ZrO2 (P4_2/nmc) by DFT-PBEsol → mean electron mass 0.76 electron masses